{"compound": "α-MnAs", "method": "r2SCAN", "rms vibrational amplitude of manganese along a single axis at T = 0 K [Å]": 0.045, "rms vibrational amplitude of arsenic along a single axis at T = 0 K [Å]": 0.042}
{"compound": "YbCdSn", "space_group": "P6̄2m, #189", "method": "r2SCAN", "remark": "may be too low, without LO-TO splitting", "high-frequency edge of the phonon DOS [cm-1]": 158}
{"compound": "Sr3P4O13", "space_group": "P-1", "method": "r2SCAN", "formation energy per atom [eV/atom]": -2.89}
{"compound": "SrCaSb", "space_group": "I4/mmm, #139", "system": "T = 300 K", "method": "r2SCAN+rVV10", "phonon frequency below which 50% of the heat is carried for a grain size of 100 nm [cm-1]": 73, "phonon frequency below which 90% of the heat is carried for a grain size of 100 nm [cm-1]": 172}